Simulation summary

MeSi(NMe2)3 at 260 °C was studied in B3LYP-D3(BJ) energies with OrbMol vibrations in transition-state theory, where its log10 of the oxide selectivity equals 9.79.

1,1-difluoro-N,N-dimethylsilanamine at 450 °C was studied in B3LYP-D3(BJ) saddle energies with OrbMol vibrations in transition-state theory, where its log10 of the oxide selectivity equals 3.40.

Within B3LYP-D3(BJ) energies with OrbMol vibrations in transition-state theory, TMS–NHMe at a process temperature of 180 °C is found to have a log10 of the oxide selectivity of 10.0.

Within B3LYP-D3(BJ) energies with OrbMol vibrations in transition-state theory, (CH3)2CHBCl2 at a temperature of 100 °C is found to have a log10 of the oxide selectivity of -5.30.

BMeCl(OCH2CF3), 375 °C was studied in B3LYP-D3(BJ) saddle energies with OrbMol vibrations in transition-state theory, where its log10 of the oxide selectivity equals -2.94.

SiMeCl2(NMe2), 400 °C was studied in B3LYP-D3(BJ) saddle energies with OrbMol vibrations in transition-state theory, where its log10 of the oxide selectivity equals -0.91.

Within B3LYP-D3(BJ) saddle energies with OrbMol vibrations in transition-state theory, triethyltin dimethylamide at a temperature of 300 °C is found to have a log10 of the oxide selectivity of 7.21.